Calculated properties

W3ZrS7Te in P3m1, at 4 GPa by HSE06+D3(BJ) → computed band gap 0.00 eV
trigonal Cu₂TiF₆ in No. 162 by DD-PBE0 → computed band gap 1.60 eV